pyrite-type RuSe₂, F-for-Se substitution | r²SCAN with HSE06 band edges | emission width at 300 K (hole capture at charge 0) 0.23 eV